Computed values

crystal & space group & system & functional & onset of empty surface states below the bulk CB edge [eV] & mean of the two principal surface stresses (tension positive) [N/m] \\
\hline
K6Na3AlSb4 & P63/mmc & (10-12) surface, ending in half a plane of K over Sb & r²SCAN+rVV10 & 0.22 & 0.1 \\